Simulation summary

the third intermediate in the aqueous cleavage of the Zr-O bond of ZrF3-OSi(OH)3 (a cluster model of a silicate of Zr) by HF with H3O⁺, 3 further explicit waters, etchant at 1 mol/L, its parts already together, a path on which the metal first binds the new group; at this point: with the bond whole and a new group other than water on the metal by B3LYP-D4/C-PCM -> zirconium–oxygen separation along the bond to the leaving group 2.328 angstrom